Within HSE06 + Boltzmann transport with a constant mean free path, niobium trisulfide-HP in P21/m (r2SCAN structure, axes b < a < c) (remark: the same calculation in r2SCAN missed its lab check; without dispersion, so weakly bound layers or chains may lie too far apart; so anisotropic that a polycrystal's value can lie far from the mean; numerically unsure, as it hardly conducts in one direction) is found to have an apparent carrier conc. n_Hall at 295 K (from magnitude of avg. RH) of 0.159 ×10²² cm⁻³.